DFT results

Formula; Space group; Case; Functional; Result
Ni2 Ta1 W3; Cmmm; -; r2SCAN+rVV10; formation energy 0.05 eV/atom
α-oxygen; C2/m; started as C2/m; optB86b-vdW; volume 17.0 Å³/atom